tetragonal ZrFePdSi2 (I-4m2), (100)-oriented surface, film thickness 7.7 Å / GGA-PBE (remark: doubtful) / work function 4.32 eV